According to r2SCAN, Pt2CuAu8 (space group C2/m) has a density of states at the Fermi level with spin-orbit coupling of 0.33 per eV per atom. At the r2SCAN level, orthorhombic Ce1 Ni2 Sn1 (space group Pmma) shows a density of states at the Fermi level with spin-orbit coupling of 1.36 per eV per atom. According to r2SCAN, tetragonal Ge2 Nb1 Sb2 Zr1 (space group P4mm) has a density of states at the Fermi level with spin-orbit coupling of 0.28 per eV per atom. At the r2SCAN level, orthorhombic Au2 Ge1 Mg1 Sr1 (space group Imm2) shows a density of states at the Fermi level with spin-orbit coupling of 0.45 per eV per atom. At the r2SCAN level, orthorhombic Pt2 Ru1 (space group Cmcm) shows a density of states at the Fermi level with spin-orbit coupling of 1.08 per eV per atom and a cohesive energy E$_c$ including the spin-orbit interaction of 5.45 eV atom⁻¹. According to r2SCAN, Hf6O (space group R-3) has a density of states at the Fermi level with spin-orbit coupling of 0.28 per eV per atom and a cohesive energy E$_c$ including the spin-orbit interaction of 6.43 eV atom⁻¹. At the r2SCAN level, monoclinic Au4 In7 La3 (space group C2/m) shows a density of states at the Fermi level with spin-orbit coupling of 0.37 per eV per atom. According to r2SCAN, α-Ta$_3$P has a density of states at the Fermi level with spin-orbit coupling of 0.46 per eV per atom and a cohesive energy E$_c$ including the spin-orbit interaction of 7.16 eV atom⁻¹. According to r2SCAN, Pd15PtZn4 (space group P4/mmm) has a density of states at the Fermi level with spin-orbit coupling of 1.17 per eV per atom. At the r2SCAN level, monoclinic Ag7 Mg2 Sn2 (space group C2/m) shows a density of states at the Fermi level with spin-orbit coupling of 0.26 per eV per atom. According to r2SCAN, orthorhombic Fe2 Pt3 V3 (space group Immm) has a density of states at the Fermi level with spin-orbit coupling of 0.66 per eV per atom and a cohesive energy E$_c$ including the spin-orbit interaction of 5.25 eV atom⁻¹. According to r²SCAN+rVV10, tetragonal Bi2 In1 Zr1 (space group P4/mmm) has a density of states at the Fermi level with spin-orbit coupling of 0.43 per eV per atom. According to r2SCAN, tetragonal Au1 Cu2 S4 Si1 (space group I-42m) has a density of states at the Fermi level with spin-orbit coupling of 0.78 per eV per atom. At the r2SCAN level, tetragonal Pd1 Pt2 V1 (space group I4/mmm) shows a density of states at the Fermi level with spin-orbit coupling of 0.73 per eV per atom. According to r2SCAN, rhombohedral Nb3 Sn2 Ti3 (space group R32) has a density of states at the Fermi level with spin-orbit coupling of 1.26 per eV per atom. At the r2SCAN level, orthorhombic La3 Pt4 Sb4 (space group Immm) shows a density of states at the Fermi level with spin-orbit coupling of 0.31 per eV per atom. When Hf (P63/mmc) is measured, the cohesive energy is 6.427 eV per atom (enthalpy of atomization to monatomic gas at 298 K). At the r2SCAN level, omega-hafnium shows a density of states at the Fermi level with spin-orbit coupling of 0.67 per eV per atom and a cohesive energy E$_c$ including the spin-orbit interaction of 5.99 eV atom⁻¹. At the r2SCAN level, monoclinic Pt1 Si1 Y2 (space group P2$_1$/m) shows a density of states at the Fermi level with spin-orbit coupling of 0.27 per eV per atom and a cohesive energy E$_c$ including the spin-orbit interaction of 5.61 eV atom⁻¹. At the r2SCAN level, tetragonal Ge1 Ir1 La1 N1 (space group P4/nmm) shows a density of states at the Fermi level with spin-orbit coupling of 0.28 per eV per atom. According to r2SCAN, Th2Au3Ga (space group Pmm2) has a density of states at the Fermi level with spin-orbit coupling of 0.60 per eV per atom. At the r2SCAN level, tetragonal Pd1 Rh2 Sb1 (space group P4/mmm) shows a density of states at the Fermi level with spin-orbit coupling of 0.80 per eV per atom. At the r2SCAN level, CaPtGa2 (space group Cmcm) shows a density of states at the Fermi level with spin-orbit coupling of 0.41 per eV per atom. At the r2SCAN level, orthorhombic Cu1 Hf1 In1 (space group Cmcm) shows a density of states at the Fermi level with spin-orbit coupling of 0.42 per eV per atom. At the r2SCAN level, tetragonal Ag1 Pt6 Zn1 (space group P4/mmm) shows a density of states at the Fermi level with spin-orbit coupling of 0.77 per eV per atom. At the r2SCAN level, orthorhombic Au2 In9 La3 (space group Immm) shows a density of states at the Fermi level with spin-orbit coupling of 0.34 per eV per atom. According to r2SCAN, tetragonal Au1 Pd6 Rh1 (space group P4/mmm) has a density of states at the Fermi level with spin-orbit coupling of 1.11 per eV per atom. At the r²SCAN+rVV10 level, Nb4SiTe4 (space group Pbam) shows a density of states at the Fermi level with spin-orbit coupling of 0.11 per eV per atom. At the r2SCAN level, Sr3Au3Zn8 (space group C2/m) shows a density of states at the Fermi level with spin-orbit coupling of 0.40 per eV per atom. At the r2SCAN level, cubic Au1 Gd1 Pb1 (space group F-43m) shows a density of states at the Fermi level with spin-orbit coupling of 0.06 per eV per atom. At the r²SCAN+U level, triclinic Mo1 O2 Te1 (space group P-1) shows a density of states at the Fermi level with spin-orbit coupling of 0.19 per eV per atom. According to r2SCAN, cubic Al1 Li1 Mg1 Pt1 (space group F-43m) has a density of states at the Fermi level with spin-orbit coupling of 0.31 per eV per atom and a cohesive energy E$_c$ including the spin-orbit interaction of 3.77 eV atom⁻¹. According to r2SCAN, tetragonal Ni9 Pt1 V2 (space group P4/mmm) has a density of states at the Fermi level with spin-orbit coupling of 0.51 per eV per atom and a cohesive energy E$_c$ including the spin-orbit interaction of 4.78 eV atom⁻¹.